First-principles data

| Formula | Case | Theory | Remark | Atomic s spin population ρ$_{s}$ in the PAW sphere [electrons] | p-orbital spin population in the atom's PAW sphere [electrons] | d-orbital spin population in the atom's PAW sphere [electrons] |
|---|---|---|---|---|---|---|
| InGaZnO$_{4}$ (amorphous) | In atom (neighbours O at 2.02, 2.08, 2.10, 2.10 and 2.36 Å; nearest metal Ga at 3.20 Å; 3.57 Å from the defect) at interstitial H (charge 0; as H on metal; nearest metals Zn at 1.7 Å, Zn at 1.7 Å, Ga at 3.1 Å, Ga at 3.2 Å and Zn at 3.4 Å) | HSE06 on r2SCAN geometries | a learned potential made the glass; the structure isn't a minimum in HSE06; this form is never the stable one in HSE06 | -0.001 | -0.001 | 0.000 |